Computed values

Calculations on BaAl4O7 (Pmn2_1) with HSE06 yield a theoretical direct band gap of 6.26 eV. Calculations on Pd2OsTe6 (P-31m) with r²SCAN+rVV10 yield a total magnetic moment per atom of 0.0 μB/atom.